{"formula": "clean Mo(110)", "case": "reaction C4H10N* → C4H9N + H* at a full inhibitor layer of butylamine (bound by BuNH2 → C4H10N* + ½ H2; 5.9 per nm²), 1.54 nm² cell", "xc": "RPBE//r2SCAN+rVV10", "remark": "r2SCAN+rVV10 missed its lab check on layers' densities and losses", "ΔE_rxn (adsorbed products) [eV]": 0.10, "energy change of reaction, with the gaseous product released from the surface [eV]": -0.30, "by-product desorption energy [eV]": -0.40}
{"formula": "clean Ru(0001)", "case": "reaction Cl* + SiH3* → SiH3Cl (ligand's removal by a reducing agent's fragment; following SiH3Cl → SiH3* + Cl*; the grafted Si is bonded to three Ru of the surface), 1.01 nm² cell", "xc": "rev-vdW-DF2//r2SCAN+rVV10", "remark": "not checked against measurements; other bonds change too", "ΔE to the non-interacting products (reaction energy) [eV]": 3.51, "reaction energy, final state = products on the surface before desorption [eV]": 0.49, "product desorption energy [eV]": 3.02}
{"formula": "surface reaction c-C6(ads) → chain-C6(ads) on Ir(211)", "case": "chain-C6: a chain of bare carbon atoms, ring-C6: a ring of bare carbon atoms", "xc": "r2SCAN+rVV10//rev-vdW-DF2", "remark": "not checked against measurements", "energy of reaction with all species adsorbed separately [eV]": -1.55}
{"formula": "reaction Rh(acac)* + O* → Rh* + CH3C(O)2CHC(CH3)O* on Rh(111)", "case": "acac: acetylacetonate", "xc": "rev-vdW-DF2", "remark": "this method puts whole depositions too far uphill", "energy of reaction with all species adsorbed separately [eV]": 1.04}
{"formula": "a-SiO₂ (4.1 OH/nm²)", "case": "reaction [C5H13O2Si]* + Mo(PhEt)2 → [C5H13O2Si]Mo(PhEt)* + PhEt (Mo(PhEt)2 = bis(ethylbenzene)molybdenum) at a full inhibitor layer of trimethoxy(propyl)silane (bound by Si(nPr)(OMe)3 + H* → SiC5H13O2* + CH4O; 2.8 per nm²), less one molecule per cell,, 1.45 nm² cell", "xc": "HSE06-D3(BJ)//r2SCAN+rVV10", "remark": "not checked against measurements; one patch of a glass that a learned potential made; the slab has a lower form", "reaction energy between isolated reactants and isolated products [eV]": 2.03}
{"formula": "bare anatase TiO2(101)", "case": "reaction HfCl3* → HfCl2* + Cl* (further dissociation; following HfCl4 → HfCl3* + Cl*; the grafted Hf is bonded to three O of the surface), 1.16 nm² cell", "xc": "ωB97M-V//r2SCAN+rVV10", "remark": "not checked against measurements", "ΔE_rxn [eV]": 0.10, "best-site reaction energy to the product, among the sites sampled [eV]": -0.09}